Formula, Symmetry, Case, Method, Remark, Result
PdCoSi4, P4/mmm, "Fe substituting for Pd, 1 in 4", LAK, -, D(E) averaged from about 0.4 eV below to about 0.4 eV above EF 0.270 states/eV per atom
rock-salt TiN, Fm-3m, -, PW91, -, D(E) averaged from about 0.4 eV below to about 0.4 eV above EF 0.416 states/eV per atom
BaTi2As2O, "P4/mmm, No. 123", "Y atom occupying a Ba lattice site (YBa), 1/4 substitution", DFT (PBE), -, D(E) averaged from about 0.4 eV below to about 0.4 eV above EF 0.634 states/eV per atom
InGaN2, "P4/mmm, No. 123", -, DFT (PBEsol), doubtful, D(E) averaged from about 0.4 eV below to about 0.4 eV above EF 0.091 states/eV per atom
NbWS4, "P-6m2, No. 187", "neutral W self-interstitial (W(i)), 24-atom supercell", GFN1-xTB (tight binding), "doubtful: the average over energy may be far from the value at the Fermi level itself, and can even change the other way", D(E) averaged from about 0.4 eV below to about 0.4 eV above EF 0.430 states/eV per atom
YCBr, -, sheet, PBE+SOC, -, D(E) averaged from about 0.4 eV below to about 0.4 eV above EF 0.257 states/eV per atom
TiTaSi4, "Amm2, No. 38", "neutral Si vacancy (VSi) (site 3 of 4), 30-atom supercell", r2SCAN meta-GGA, -, D(E) averaged from about 0.4 eV below to about 0.4 eV above EF 0.285 states/eV per atom
Fe6PtAu, "P4/mmm, No. 123", "neutral Au-on-Fe antisite defect (AuFe) (next to 8 Fe and 4 Pt), 32-atom supercell", DFT (PBEsol), -, D(E) averaged from about 0.4 eV below to about 0.4 eV above EF 0.989 states/eV per atom; spin polarization P close to the Fermi level -44.45 %; total spin magnetic moment of the cell 61.7 μ_B; maximum local spin moment 2.679 μ_B
CuTi2S4, I41/amd, "In substituting for Cu, 1 in 4", DFT (PBEsol), -, D(E) averaged from about 0.4 eV below to about 0.4 eV above EF 0.561 states/eV per atom
TaWS2Se2, "P3m1, No. 156", "Sc atom occupying a Ta lattice site (ScTa), 1/4 substitution", rSCAN, -, D(E) averaged from about 0.4 eV below to about 0.4 eV above EF 0.225 states/eV per atom
Hg3SI, Pm-3m, -, DFT (PBEsol), doubtful, D(E) averaged from about 0.4 eV below to about 0.4 eV above EF 0.344 states/eV per atom
TaMoSe4, P-6m2, "W substituting for Mo, under -0.75% of biaxial strain in the (0001) plane, 1 in 4", r2SCAN+rVV10, -, D(E) averaged from about 0.4 eV below to about 0.4 eV above EF 0.348 states/eV per atom
ZrSnTe4, -, "neutral Te vacancy (next to 1 Sn and 2 Zr) in a sheet, 36-atom cell", DFT (PBEsol), -, D(E) averaged from about 0.4 eV below to about 0.4 eV above EF 0.346 states/eV per atom
Ta4CN, "P21/m, No. 11", -, MS2, -, D(E) averaged from about 0.4 eV below to about 0.4 eV above EF 0.360 states/eV per atom
AuBe5-type ZrNi5, "F-43m, No. 216", -, DFT (PBE), doubtful, D(E) averaged from about 0.4 eV below to about 0.4 eV above EF 1.136 states/eV per atom; spin polarization P close to the Fermi level -19.54 %
Ti2TaNi3Ge3, "Amm2, No. 38", -, DFT (PBE), -, D(E) averaged from about 0.4 eV below to about 0.4 eV above EF 0.694 states/eV per atom
AgHf2Sb3, P-4m2, "neutral Ag-on-Hf antisite, 24-atom cell", DFT (PBE), "doubtful: the average over energy may be far from the value at the Fermi level itself, and can even change the other way", D(E) averaged from about 0.4 eV below to about 0.4 eV above EF 0.469 states/eV per atom
CoNiSi4, "Pmmn, No. 59", "Pt atom occupying a Co lattice site (PtCo), 1/4 substitution", DFT (PBE), -, D(E) averaged from about 0.4 eV below to about 0.4 eV above EF 0.190 states/eV per atom
Ac3In, P63/mmc, "neutral In vacancy, 24-atom cell", r2SCAN+D3(BJ), -, D(E) averaged from about 0.4 eV below to about 0.4 eV above EF 1.140 states/eV per atom
TaNbN2, Pmm2, -, r2SCAN meta-GGA, -, D(E) averaged from about 0.4 eV below to about 0.4 eV above EF 0.073 states/eV per atom
InGa3PBiSb2, "Cm, No. 8", -, DFT (PBEsol), -, D(E) averaged from about 0.4 eV below to about 0.4 eV above EF 0.086 states/eV per atom
NbW2ReS8, "Pmm2, No. 25", "Mo atom occupying a W lattice site (MoW) (site 2 of 2), 1/4 substitution", vdW-DF-C09, -, D(E) averaged from about 0.4 eV below to about 0.4 eV above EF 0.340 states/eV per atom
sudburyite (palladium antimonide), -, "Pt atom occupying a Pd lattice site (PtPd), 1/16 substitution", DFT-LDA, -, D(E) averaged from about 0.4 eV below to about 0.4 eV above EF 0.472 states/eV per atom
PdPt3Ge4, "Pm, No. 6", -, DFT (PBE), -, D(E) averaged from about 0.4 eV below to about 0.4 eV above EF 0.293 states/eV per atom; mixing enthalpy with respect to Pnma PtGe and Pnma PdGe -8.828 meV atom⁻¹